{"formula": "sodium copper indium selenide (NaCuIn2Se4)", "sg": "C2, #5", "xc": "Hartree-Fock", "remark": "doubtful: it includes the strain energy of another functional's geometry", "relative energy vs. I-42m ordering [meV per atom]": -13.18}